Q: What does DFT (r2SCAN) give for the YScAg2Sn2 (0001) surface in P3m1 (a half-occupied layer of Y termination above Ag)?
A: The work function is 2.26 eV.

Task: estimate the r2SCAN+rVV10 result for the (110) surface of La4SnBi2 in I-42d (ending in Sn over La).
Answer: work function 3.69 eV

Task: estimate the DFT (r2SCAN) result for the CaSc3Rh4 (0001) surface in R-3m (Rh termination above Sc and Rh).
Answer: work function 4.12 eV

Task: estimate the DFT (r2SCAN) result for the La3Nb2N6 (001) surface in I4/mmm (N termination above La).
Answer: work function 2.00 eV

Task: estimate the DFT (r2SCAN) result for the LaRhAl6 (100) surface in P4/mmm (LaRhAl2 termination above 4 Al).
Answer: work function 3.78 eV

Task: estimate the DFT (r2SCAN) result for the PrOsPO (001) surface in P4/nmm (Pr termination above 2 O).
Answer: work function 3.57 eV

Task: estimate the DFT (r2SCAN) result for the (110) surface of Ho2CdGe2 in P4/mbm (ending in half a plane of Cd over Ho).
Answer: work function 3.77 eV

Task: estimate the DFT (r2SCAN) result for the Sc2Rh5AlB2 (210) surface in P4/mbm (Sc termination above RhAl (out of Rh3Al) and Sc).
Answer: work function 4.14 eV

Task: estimate the DFT (r2SCAN) result for the HoNiAl (10-10) surface in P-62m (Ho termination above Ni).
Answer: work function 3.10 eV

Task: estimate the DFT (r2SCAN) result for the B2 iron monosilicide (110) surface (FeSi termination above FeSi).
Answer: work function 4.97 eV

Task: estimate the DFT (r2SCAN) result for the (10-10) surface of Mo2N in P63/mmc (ending in Mo2N over Mo2N).
Answer: work function 4.66 eV
When Mo2N (phase not stated) is measured, the work function is 5.33 eV.

Q: What does DFT (r2SCAN) give for the Li2Sm2Ge3 (010) surface in Cmcm (Sm termination above 2 Ge)?
A: The work function is 2.43 eV.